First-principles data

[ωB97X-D3(BJ)] gaseous POBr2⁻, singlet, anion of: dibromooxophosphorus: P-O distance = 1.478 Å, P-Br distance (center to ligand) = 2.409 Å, Br-P-Br angle = 95 degrees, Br-P-O angle = 106 degrees
[B3LYP-D4/C-PCM] intermediate in the aqueous cleavage of the P-O bond of PO(OH)2-OSi(OH)3 (a cluster model of phosphosilicate glass) by F⁻, 3 further explicit waters, etchant at 1 mol/L, associative path; at this point: adduct: P-O distance (bond to the leaving group) = 1.702 Å, P-F distance (new bond) = 1.784 Å, angle between the new bond and the bond to the leaving group = 170 degrees
[B3LYP-D4/C-PCM] transition state in the aqueous cleavage of the P-O bond of PO(OH)2-OPO(OH)2 (a cluster model of phosphosilicate glass) by water (helped by H3PO4), 3 further explicit waters, etchant at 1 mol/L, direct path with no adduct; at this point: P-O forms, P-O breaks and 2 H transfers: P-O distance (bond to the leaving group) = 2.297 Å, magnitude of the imaginary frequency = 187 cm-1, P-O distance (forming bond) = 2.446 Å, angle between the forming bond and the bond to the leaving group = 177 degrees
[B3LYP-D4/C-PCM] the second intermediate in the aqueous cleavage of the P-O bond of PO(OH)2-OSi(OH)3 (a cluster model of phosphosilicate glass) by HF with H3O⁺, 3 further explicit waters, etchant at 1 mol/L, its parts already together, associative path; at this point: adduct: P-O distance (bond to the leaving group) = 1.763 Å, P-F distance (new bond) = 1.691 Å, angle between the new bond and the bond to the leaving group = 172 degrees
[B3LYP-D4/C-PCM] the second intermediate in the aqueous cleavage of the P-O bond of PO(OH)2-OPO(OH)2 (a cluster model of phosphosilicate glass) by HF, 3 further explicit waters, etchant at 1 mol/L, associative path; at this point: adduct: P-O distance (bond to the leaving group) = 1.789 Å, P-F distance (new bond) = 1.649 Å, angle between the new bond and the bond to the leaving group = 178 degrees